Calculated properties

otherwise hydrogen-covered silicon (001)-(2×1) surface, reaction SiH2CH3* → SiH* + CH4(g) (elimination from an adsorbed fragment; the group's CH3 leaves with one of its own H atoms) at the two atoms of one dimer (Ge-SiH2CH3 and Ge-H), 2.36 nm² slab cell / transition-state theory on r²SCAN+rVV10 (remark: not checked against measurements) / log₁₀ of the first-order rate constant for barrier crossing at 400 °C, in s⁻¹ -7.3 / log₁₀ of the first-order rate constant for barrier crossing at 600 °C, in s⁻¹ -2.6 / log₁₀ of the first-order rate constant for barrier crossing at 800 °C, in s⁻¹ 0.4 / log₁₀ of the first-order rate constant for barrier crossing at 1000 °C, in s⁻¹ 2.4
Al3V in I4/mmm, Al-V divacancy, D022 structure / r²SCAN (remark: not checked against measurements; uses lower magnetic states in which it wasn't relaxed) / binding energy E_b for Al vacancy and V vacancy (positive if bound) 0.30 eV
surface step AlH(N(CH3)2)* → AlH* + N(CH3)2* on the Al/Sc-terminated Al3Sc(111) surface / harmonic transition-state theory on RPBE//rev-vdW-DF2 / log10 of the forward rate constant in s⁻¹ at 200 °C -3.0 / log10 of the forward rate constant in s⁻¹ at 300 °C -0.3 / log10 of the forward rate constant in s⁻¹ at 400 °C 1.7 / log10 of the reverse rate coefficient in s⁻¹ per surface site at 300 °C, for unit coverages of the reacting species 2.8
the aqueous equilibrium [Zn(H2O)6]²⁺ + C4H5NO4²⁻ ⇌ [Zn(C4H5NO4)(H2O)3] + 3 H2O, ligand, in any protonation state: iminodiacetate / ωB97M-V/C-PCM//B3LYP-D4 with no outer waters (remark: the same calculation in ωB97M-V/SMD missed its lab check) / log10 of the stability constant at 25 °C 26.9
wurtzite Al0.67Sc0.33N with Be on 18.8% of the cation sites and compensating vacancies on 6.25% of the N sites, stress-free, one quasi-random Al23Sc16Be9N45 cell / PBEsol (remark: the same calculation in HSE06 missed its lab check) / calculated energy gap (counting any defect levels) 1.88 eV
GeH4 adsorbed on hydroxylated monoclinic HfO2(-111), with 2.3 terminal OH and 2.3 bridging OH per nm², coverage 0.76 per nm², intact / HSE06-D3//r²SCAN+rVV10 (remark: not checked against measurements) / adsorption energy (negative if bound) -0.53 eV
YPd3S4 (yttrium palladium sulfide) in No. 223, r2SCAN-relaxed structure / r²SCAN + Boltzmann transport with a constant relaxation time (remark: this method missed its lab check on Hall coefficients for a constant mean free path; the mean Hall coefficient's sign depends on the scattering that is assumed) / initial slope dρ_H/dB of the ordinary Hall resistivity at 295 K (negative if electron-like) -6.72 ×10⁻¹⁰ m³/C
pristine Ru(0001), HfCl4 adsorbed on a full inhibitor layer of benzaldehyde (bound by benzaldehyde → C7H5O* + ½ H2; 2.5 per nm²), surface cell area 1.57 nm², p = 10 Pa / transition-state theory on optB88-vdW//r²SCAN+rVV10 (remark: not checked against measurements; the inhibitors move aside, over an unknown barrier; with estimated vibrations) / log10 of the equilibrium fractional coverage by the intact molecule at 250 °C, ignoring reactions -2.3
amorphous In-Ga-Zn-O (In:Ga:Zn = 2:2:1), 13 non-hydroxyl O atoms (those within 4 Å of the defect) at interstitial H (charge +1; as a hydroxyl; nearest metals In at 2.6 Å, In at 2.8 Å, In at 2.9 Å, In at 3.0 Å and Ga at 3.1 Å) / r²SCAN (remark: not checked against measurements; a learned potential made the glass; without the cell's charged background, about 0.2 eV higher per unit of positive charge) / average defect-induced change in the initial-state O 1s binding energy of the same atoms 0.14 eV
electron-induced breakup of a free V(OH) molecule into atomic vanadium, the OH⁺ cation and 2 outgoing electrons / ωB97M-V//ωB97X-D3(BJ) (remark: not checked against measurements; a ground state's spin is unsure) / 0 K thermochemical limit for the reaction 17.27 eV
orthorhombic antimony selenide in No. 62, point defect In(Sb), at the 4c position, 5 × Se at ⟨d⟩ = 2.84 Å / HSE06 (remark: a further charge may be stable; a charge may not be stable; a lower state may be missing) / lowest value of q among the stable charge states -2 e
alpha-quartz silica in No. 154, point defect Pt(Si), charge +1, spin 1/2, about C2 symmetry, nucleus: Si with 4 O at 1.59 to 1.68 Å, 3.15 Å from the atom with the most spin, mean of 2 alike / r²SCAN on HSE06 geometries (remark: the ground state is unsure) / ∫(ρ↑ − ρ↓) dV over the atom's Voronoi cell -0.001 electrons
amorphous In-Ga-Zn-O (In:Ga:Zn = 1:3:2), O atom (bonded to 1 In, 2 Ga and 1 Zn at 1.84 to 2.41 Å), pristine, quenched model 2 / r²SCAN with semicore states (remark: such values missed their lab check; a learned potential made the glass) / ¹⁷O quadrupole coupling constant (C_Q) 4.14 MHz
Si(CH3)3(OC(CF3)(CHC(CF3)(O)))* on Ir(111) / detailed balance with unit sticking on optB88-vdW//rev-vdW-DF2 (remark: the same calculation in rev-vdW-DF2 missed its lab check on binding energies) / log₁₀ of the desorption rate coefficient in s⁻¹ at 200 °C -1.9 / log₁₀ of the desorption rate coefficient in s⁻¹ at 300 °C 2.1 / log₁₀ of the desorption rate coefficient in s⁻¹ at 400 °C 4.9
an interstitial O2 molecule in amorphous In-Ga-Zn oxide (In:Ga:Zn = 1:2:1), at a site beside a void where it rests at charge 0 as a triplet O2 molecule, with O bonded to no metal, and O bonded to no metal / HISS (remark: a learned potential made the glass; not checked against measurements, and a related check on crystals missed; one site in one model) / correlation energy U 0.43 eV
single Cu atom on a freestanding h-BN monolayer with a tetravacancy made by removing one nitrogen atom and its three nearest neighbours, in its adsorbed configuration / r²SCAN+rVV10 / electrons lost by Cu according to Bader charge analysis 1.04 e / Cu magnetic moment (Hirshfeld) 0.01 μ_B / net spin magnetization 1 μ_B / minimum Cu–N separation 1.80 Å / minimum Cu–B separation 2.32 Å
an adatom of C on free-standing monolayer 2H-MoTe2 / HSE06 (remark: the same atoms are lower as another defect; not checked against measurements) / binding energy of the free neutral atom to the sheet (positive if bound) 2.96 eV
an adlayer of SiF on Si-terminated CoSi2(111), 1.12 nm² cell / RPBE//rev-vdW-DF2 (remark: not checked against measurements; the surface itself rearranges; at best metastable in rev-vdW-DF2) / coverage-dependent average formation energy per adsorbate, θ = 13.5 nm⁻², relative to HF, SiH4 and H2 in the gas phase -0.56 eV
intermediate in the gas-phase formation of TiF3I and AlFI2 from TiF4 and AlI3 via ligand exchange, singlet, with both the reactant and the product bonds / ωB97X-D3(BJ) / ΔS(298 K, 1 bar) relative to separated reactants -164.6 J/(mol K) / length of the extra titanium-iodine bond connecting the two reaction partners 2.97 Å / Mayer bond index of the additional Ti–I bond joining the two reactants 0.51 / Hirshfeld charge of the first reactant fragment -0.21 e
a shorted capacitor of wurtzite ZnO (0001) between N-ended NbN(111) electrodes, 8 cation planes thick, rock-salt NbN strained to fit the film, abrupt single-domain model / HSE06 band edges on the r²SCAN+rVV10 line-up (remark: this method missed its lab check; an electrode reconstructed; sensitive to the k-mesh; carriers spilled into the film in r2SCAN+rVV10, so barriers and fields reflect a pinned band edge, not the interface) / E_C − E_F at the interface that the polarisation points away from -0.14 eV / Φ_n (P pointing toward the interface) 0.41 eV / hole barrier Φ_h at the interface with negative bound polarization charge 2.69 eV / hole injection barrier at the electrode to which the polarization points 2.14 eV
adsorbed NO on hydroxylated hexagonal-phase La2O3(0001) with a hydroxyl density of 10.0 OH nm⁻², molecularly adsorbed at 0.83 per nm² / rev-vdW-DF2//r²SCAN+rVV10 (remark: not checked against measurements; one of several forms of this termination; the surface is metastable, as it has a lower form) / adsorption energy (negative if bound) -0.37 eV
*CH2C + *O → *CHC + *OH on Co(0001) / harmonic transition-state theory on optB88-vdW//rev-vdW-DF2 (remark: the same calculation in rev-vdW-DF2 missed its lab check on barriers) / log10(k_f/s⁻¹) at 200 °C, per site at unit coverages -1.1 / log10(k_f/s⁻¹) at 300 °C, per site at unit coverages 1.4 / log10(k_f/s⁻¹) at 400 °C, per site at unit coverages 3.2 / log10 of the reverse rate coefficient in s⁻¹ per surface site at 300 °C, for unit coverages of the reacting species 2.7
aluminum arsenide in No. 216, manganese on an aluminum site at an antiphase domain boundary lying on (110), after shear displacement parallel to the boundary plane, starting from the ideal structure, defect charge q = -1 / r²SCAN / nearest-neighbor distance of Mn on the site nearest the fault plane 2.486 Å / shortest interatomic distance to Mn at a site far from the fault 2.505 Å
Mo(110) with half a monolayer of O adsorbed at three-fold hollows in a (2×1) pattern, N atom (bonded to N, and to 2 Mo of the surface) of intact adsorbed N2O, adsorbed at a surface density of 0.89 × 10¹⁴ per cm² / PBEsol ΔSCF on r²SCAN+rVV10 geometries (remark: at best metastable, as a reacted form is lower) / BE(N 1s) relative to the Fermi edge with single-line experimental calibration 397.48 eV
Nb substituting for Mo adjacent to V_Se in free-standing monolayer 2H-MoSe2 / r²SCAN+rVV10 / stable charge state at midgap Fermi level -1 e
an isolated pair of neutral Ar and Re atoms, lowest electronic state found, relative to the separate atoms / scalar-relativistic CCSD(T) (remark: not checked against measurements; lacks spin-orbit coupling, which matters here) / interatomic potential at 1 Å 142.7 eV / interatomic potential at 1.1 Å 92.57 eV / interatomic potential at 1.2 Å 61.34 eV / interatomic potential at 1.3 Å 41.37 eV / interatomic potential at 1.4 Å 28.04 eV / interatomic potential at 1.5 Å 19.19 eV
tetragonal pentamolybdenum trisilicide / RPBE + Boltzmann transport (remark: the same calculation in r2SCAN missed its lab check; the mean free path is too short for Boltzmann transport to be reliable) / ρ_ph along the a axis at 673 K 112 micro-ohm cm / phonon-limited electrical resistivity along c at 673 K 129 micro-ohm cm / phonon-limited electrical resistivity at 673 K, averaged over directions 117 micro-ohm cm
gas-phase dissociative ionization e⁻ + AlMe(NiPr2) → AlMe⁺ + NiPr2 + 2 e⁻ / r²SCAN-D4//ωB97X-D3(BJ) (remark: not checked against measurements) / 0 K thermochemical limit for the reaction 9.97 eV
added La atom in a-La2O3, q = +3, mean over supercells / PBEsol on r²SCAN geometries (remark: not checked against measurements; a learned potential made the glass; a saddle is unconfirmed; may be too low, as a lower state was found; a lower path may be missing) / ΔE‡ for 10 Å migration from the lowest-energy site 5.36 eV
gas-phase ligand exchange Co(acac)2 + BH3 → CoH(acac) + BH2OC(CH3)(CHC(CH3)(O)), acac: acetylacetonate / ωB97X-D3(BJ) / transition-state entropy at 298 K and 1 bar (relative to the separated reactants, quartet path, step 2 of 2) -141.4 J/(mol K) / zero-point contribution to the transition-state enthalpy (relative to the separated reactants, quartet path, step 2 of 2) 14.6 kJ/mol
amorphous In-Ga-Zn-O (In:Ga:Zn = 1:1:4), O atom (bonded to 3 In and 1 Zn; 3.89 Å from the defect) at interstitial H (charge +1; as a hydroxyl; nearest metals Zn at 2.5 Å, Zn at 2.5 Å, In at 2.6 Å, Zn at 2.7 Å and In at 2.7 Å) / r²SCAN (remark: not checked against measurements; a learned potential made the glass; includes a lasting rearrangement of the glass; without the cell's charged background, about 0.2 eV higher per unit of positive charge; with the core hole its sign may differ) / O 1s XPS binding energy shift (initial-state approximation) referenced to the mean of all O sites in the defect-free film -0.28 eV / defect-induced initial-state shift in the O 1s binding energy of the same atom 0.03 eV
non-crystalline Ga-Zn oxide of metal composition Ga:Zn = 1:1, Zn atom (bonded to 4 O; 3.76 Å from the defect) at interstitial H (charge +1; as a hydroxyl; nearest metals Zn at 2.3 Å, Zn at 2.4 Å, Zn at 2.5 Å, Zn at 2.8 Å and Zn at 3.2 Å) / r²SCAN (remark: not checked against measurements; a learned potential made the glass; without the cell's charged background, about 0.2 eV higher per unit of positive charge; with the core hole its sign may differ) / Zn 1s XPS binding energy shift (initial-state approximation) referenced to the mean of all Zn sites in the defect-free film -0.27 eV / defect-induced initial-state shift in the Zn 1s binding energy of the same atom 0.07 eV